Computed values

TeSe (No. 1); DFT (r2SCAN); net magnetization 0.00 μ_B/atom